r2SCAN+rVV10 gives anatase-phase TiO2 with tungsten substituting for 2 of the titanium atoms and 1 titanium vacancy in 8 formula units (stress-free P2 structure, lowest-energy arrangement identified) (remark: not checked against measurements) a min. lattice const. of 3.822 Å, a second-longest lattice constant of 3.822 Å, a longest lattice parameter of 9.328 Å, a V/f.u. of 34.05 Å^3 and a maximum ionic displacement relative to the ideal sites of 0.33 Å.